gas-phase dissociation MoCl3(NEt2)⁺ → MoCl3⁺ + NEt2 by ωB97M-V//ωB97X-D3(BJ) (remark: not checked against measurements) -> dissociation energy at 0 K 4.40 eV
gas-phase dissociation Ru(dmae)⁺ → Ru + dmae⁺ (rearranged), dmae: 2-dimethylaminoethoxo by ωB97M-V//ωB97X-D3(BJ) (remark: not checked against measurements; an atom's spin-orbit lowering may be too small) -> dissociation energy at 0 K 2.53 eV
the gas-phase dissociation Co(NMe2)2⁻ → Co(NMe2) + NMe2⁻ by ωB97M-V//ωB97X-D3(BJ) (remark: not checked against measurements; a ground state's spin is unsure; spin-contaminated) -> dissociation energy at 0 K 3.55 eV
the gas-phase dissociation CoOF2⁺ → CoF2 + O⁺ by ωB97M-V//ωB97X-D3(BJ) (remark: not checked against measurements; unsure, as CCSD(T) disagrees; spin-contaminated; lacks the spin-orbit correction) -> dissociation energy at 0 K 3.46 eV
gas-phase dissociation Mo(NtBu)⁺ → Mo⁺ + NtBu by ωB97M-V//ωB97X-D3(BJ) (remark: not checked against measurements; unsure, as CCSD(T) disagrees) -> dissociation energy at 0 K 4.26 eV
ZrH2⁺ → H⁺ + ZrH in the gas phase by ωB97M-V//ωB97X-D3(BJ) (remark: not checked against measurements; a ground state's spin is unsure) -> dissociation energy at 0 K 9.64 eV
the gas-phase dissociation Mo(PhEt)(CO)2⁺ → Mo(CO)2⁺ + PhEt, PhEt: ethylbenzene by ωB97M-V//ωB97X-D3(BJ) (remark: not checked against measurements; far from the other functionals) -> dissociation energy at 0 K 3.23 eV
gas-phase cleavage of RuI(CO)3⁺ into RuI(CO)2 and CO with charge retention on CO by ωB97M-V//ωB97X-D3(BJ) (remark: not checked against measurements) -> dissociation energy at 0 K 7.56 eV
gas-phase dissociation HfCpCl3⁻ → HfCl3⁻ + Cp by ωB97M-V//ωB97X-D3(BJ) (remark: not checked against measurements) -> dissociation energy at 0 K 3.92 eV
InCl(NH3)⁺ → Cl⁺ + In(NH3) in the gas phase by ωB97M-V//ωB97X-D3(BJ) (remark: not checked against measurements) -> dissociation energy at 0 K 9.43 eV
gas-phase dissociation GaH3(NHMe2)⁺ (in loosely held pieces) → GaH3 + HNMe2⁺ by ωB97M-V//ωB97X-D3(BJ) (remark: not checked against measurements) -> dissociation energy at 0 K 1.10 eV
the gas-phase dissociation MoCl(PMe3)2⁺ → MoCl(PMe3)⁺ + PMe3 by ωB97M-V//ωB97X-D3(BJ) (remark: not checked against measurements) -> dissociation energy at 0 K 2.19 eV
the gas-phase dissociation InF(OH)⁻ → In(OH)⁻ + F by ωB97M-V//ωB97X-D3(BJ) (remark: not checked against measurements) -> dissociation energy at 0 K 5.61 eV
the gas-phase dissociation PCl2(NEt2)⁻ → PCl2 + NEt2⁻ by ωB97M-V//ωB97X-D3(BJ) (remark: not checked against measurements) -> dissociation energy at 0 K 3.24 eV
gas-phase elimination of atomic chlorine from LaFCl2⁺ yielding LaFCl⁺ by ωB97M-V//ωB97X-D3(BJ) (remark: not checked against measurements) -> dissociation energy at 0 K 1.14 eV
anion fragmentation (PH2(SH)⁻ → PH2 + SH⁻, gas phase) by ωB97M-V//ωB97X-D3(BJ) (remark: not checked against measurements) -> dissociation energy at 0 K 0.59 eV
loss of CF3 from gas-phase GeH3(CF3)⁺ to form GeH3⁺ by ωB97M-V//ωB97X-D3(BJ) (remark: not checked against measurements) -> dissociation energy at 0 K 0.76 eV
gas-phase dissociation Rh(PMe3)⁻ → Rh⁻ + PMe3 by ωB97M-V//ωB97X-D3(BJ) (remark: not checked against measurements; unsure, as CCSD(T) disagrees; an atom's spin-orbit lowering may be too small; more diffuse functions might bind the anion more; the ion is at best metastable) -> dissociation energy at 0 K 1.20 eV
gas-phase dissociation InMe2(dmp)⁺ → InMe(dmp)⁺ + CH3, dmp: 3-dimethylaminopropyl by ωB97M-V//ωB97X-D3(BJ) (remark: not checked against measurements) -> dissociation energy at 0 K 0.71 eV
gas-phase dissociation MoCl3(NCMe)⁺ → MoCl3⁺ + MeCN, NCMe: acetonitrile by ωB97M-V//ωB97X-D3(BJ) (remark: not checked against measurements) -> dissociation energy at 0 K 2.84 eV
gas-phase fragmentation of the SbO2F⁻ anion to F⁻ and neutral SbO2 by ωB97M-V//ωB97X-D3(BJ) (remark: not checked against measurements; unsure, as CCSD(T) disagrees) -> dissociation energy at 0 K 3.72 eV
gas-phase fragmentation of the CuF(OH)⁻ anion to CuF⁻ and neutral OH by ωB97M-V//ωB97X-D3(BJ) (remark: not checked against measurements; the double hybrid and the other functionals disagree) -> dissociation energy at 0 K 4.56 eV
gas-phase dissociation Sn(tBu)(NMe2)⁺ → Sn(tBu)⁺ + NMe2 by ωB97M-V//ωB97X-D3(BJ) (remark: not checked against measurements) -> dissociation energy at 0 K 2.10 eV
gas-phase dissociation HNsBu2⁺ → CH3CH2CHNHCH(CH3)CH2CH3⁺ + CH3, parent molecule: di-sec-butylamine by ωB97M-V//ωB97X-D3(BJ) (remark: not checked against measurements) -> dissociation energy at 0 K 0.73 eV
gas-phase dissociation NiCp(allyl)⁺ (rearranged) → NiCp + allyl⁺ by ωB97M-V//ωB97X-D3(BJ) (remark: not checked against measurements) -> dissociation energy at 0 K 4.08 eV
the gas-phase dissociation Ir(thd)⁺ → Ir⁺ + thd, thd: 2,2,6,6-tetramethyl-3,5-heptanedionato by ωB97M-V//ωB97X-D3(BJ) (remark: not checked against measurements; includes a large, rough spin-orbit shift; a ground state's spin is unsure) -> dissociation energy at 0 K 5.49 eV
gas-phase fragmentation of the TaOCl2⁻ anion to O⁻ and neutral TaCl2 by ωB97M-V//ωB97X-D3(BJ) (remark: not checked against measurements; a ground state's spin is unsure) -> dissociation energy at 0 K 8.52 eV
the gas-phase dissociation Mo(NtBu)2(NMe2)⁺ → Mo(NtBu)2⁺ + NMe2 by ωB97M-V//ωB97X-D3(BJ) (remark: not checked against measurements) -> dissociation energy at 0 K 3.40 eV
gas-phase dissociation Mo(iPr)Cl5⁻ → MoCl5 + iPr⁻ by ωB97M-V//ωB97X-D3(BJ) (remark: not checked against measurements) -> dissociation energy at 0 K 4.98 eV
gas-phase dissociation MgH(vinyl)⁺ → MgH + C2H3⁺ by ωB97M-V//ωB97X-D3(BJ) (remark: not checked against measurements) -> dissociation energy at 0 K 3.04 eV
the gas-phase dissociation AlHMe2⁺ → AlHMe⁺ + CH3 by ωB97M-V//ωB97X-D3(BJ) (remark: not checked against measurements) -> dissociation energy at 0 K 0.87 eV
gas-phase dissociation InMe2(OSiMe3)⁺ → InMe(OSiMe3) + CH3⁺ by ωB97M-V//ωB97X-D3(BJ) (remark: not checked against measurements) -> dissociation energy at 0 K 3.89 eV